Computed values

With GGA-PBEsol, we obtain for Ruddlesden-Popper Sr2SnO4 (space group I4/mmm) (at 1.5 GPa) a hole eff. mass (directional harmonic avg.) of 1.302 m_e.

Calculations on α-zinc pyrovanadate (space group No. 15) with GGA-PBEsol (remark: doubtful) yield a hole eff. mass (directional harmonic avg.) of 2.064 m_e.

Calculations on SbOBr (antimony oxybromide) (space group No. 129) with r2SCAN+rVV10 yield a hole eff. mass (directional harmonic avg.) of 0.722 m_e.

Calculations on C12H10Cl2HgN2O4 (space group No. 2) (at 1 GPa) with r2SCAN+D3(BJ) (remark: doubtful) yield a hole eff. mass (directional harmonic avg.) of 1.844 m_e.

Calculations on B4AlP3As2 (space group No. 44) with MS0 yield a hole eff. mass (directional harmonic avg.) of 0.342 m_e.

Calculations on In2Al3PAs4 (space group No. 44) with TASK yield a hole eff. mass (directional harmonic avg.) of 0.266 m_e.

With r²SCAN, we obtain for YLu2TaO7 (space group Cmcm) (+1.5% biaxial strain in the (001) plane) a hole eff. mass (directional harmonic avg.) of 1.590 m_e, an energy relative to the unstrained structure of 5.200 meV atom⁻¹ and a mean in-plane stress (negative in compression) of 4.721 GPa.

With rVV10, we obtain for C7H6N4Se (space group P-1) a hole eff. mass (directional harmonic avg.) of 2.272 m_e.

Calculations on PbGaBO4 (space group No. 62) with revTPSS yield a hole eff. mass (directional harmonic avg.) of 3.003 m_e.

Calculations on BaMgSn2O6 (space group R3) with vdW-DF-cx yield a hole eff. mass (directional harmonic avg.) of 2.587 m_e.

Calculations on Mg2In2S3Te2 (space group P-3m1) with rev-vdW-DF2 yield a hole eff. mass (directional harmonic avg.) of 0.251 m_e, a VRH shear modulus G of 16.69 GPa, a modulus of elasticity (Hill average) of 42.68 GPa, an elastic constant C11 of 68.17 GPa and an elastic constant C12 of 28.76 GPa.

Calculations on KLuTe2 (space group P63/mmc) with BEEF-vdW yield a hole eff. mass (directional harmonic avg.) of 0.387 m_e.

With r²SCAN, we obtain for Cs2K2Mg4Sb3As (space group No. 107) a hole eff. mass (directional harmonic avg.) of 0.560 m_e, a VRH shear modulus G of 11.96 GPa, a modulus of elasticity (Hill average) of 29.82 GPa, an elastic constant C11 of 52.43 GPa and an elastic constant C12 of 7.84 GPa.

Calculations on Pb2AgCuS2F2 (space group No. 115) with optB88-vdW yield a hole eff. mass (directional harmonic avg.) of 0.872 m_e.

With GGA-PBEsol, we obtain for MgZn7O8 (space group No. 8) (-0.8% biaxial strain in the (100) plane) a hole eff. mass (directional harmonic avg.) of 0.606 m_e, an energy relative to the unstrained structure of 0.867 meV atom⁻¹ and a mean in-plane stress (negative in compression) of -1.371 GPa.

Calculations on C8H5ClN4 (space group No. 2) (+1% biaxial strain in the (001) plane, other dimensions held) with rVV10 yield a hole eff. mass (directional harmonic avg.) of 2.120 m_e, an energy relative to the unstrained structure of 0.232 meV atom⁻¹ and a mean in-plane stress (negative in compression) of 0.336 GPa.

With MVS, we obtain for Zr2TiSn2Se10 (space group No. 156) a hole eff. mass (directional harmonic avg.) of 0.224 m_e.

Calculations on C18H14N2S4 (space group P21/c) (+0.5% biaxial strain in the (100) plane) with r2SCAN+D3(BJ) (remark: doubtful) yield a hole eff. mass (directional harmonic avg.) of 4.974 m_e.

With SG4, we obtain for C3H9IPb (space group No. 11) (remark: doubtful) a hole eff. mass (directional harmonic avg.) of 3.323 m_e.

With rev-vdW-DF2, we obtain for GeAsSe (space group Pnna) (+0.75% biaxial strain in the (001) plane) (remark: doubtful) a hole eff. mass (directional harmonic avg.) of 0.973 m_e.

Calculations on SbNi2GaO6 (space group R3) with r²SCAN (remark: doubtful) yield a hole eff. mass (directional harmonic avg.) of 4.069 m_e.

With GGA-PBEsol, we obtain for MgZn3Hg2Te6 (space group No. 5) (+0.8% biaxial strain in the (001) plane) a hole eff. mass (directional harmonic avg.) of 0.137 m_e, an energy relative to the unstrained structure of 0.593 meV atom⁻¹ and a mean in-plane stress (negative in compression) of 0.390 GPa.

With r²SCAN, we obtain for Li3SbO4 (lithium orthoantimonate) (space group No. 218) (remark: doubtful) a hole eff. mass (directional harmonic avg.) of 1.662 m_e.

Calculations on ScAuS2 (space group No. 166) with GGA-PBEsol (remark: doubtful) yield a hole eff. mass (directional harmonic avg.) of 0.482 m_e.